First-principles data

| compound | space group | theory | remark | excess enthalpy over a mechanical mixture of P-43m Ag3SO4F and P-43m Li3SO4F [meV/atom] |
|---|---|---|---|---|
| Ag2LiSO4F | P-42m | MS-B86bl | doubtful: the cell and its end members may not have kept one structure | 15.42 |